DFT results

## bare α-Al₂O₃(11̄02) slab, ordered monolayer of the amine C4H11N (R-NH2 → RNH2*, R = butyl), 2.74 molecules/nm², 2 per cell
rev-vdW-DF2 results
number of gauche bonds in the tails: 0 per cell
mean number of bonds to the surface: 1 per molecule
mean bond length from the molecule's N to the surface's Al: 2.02 Å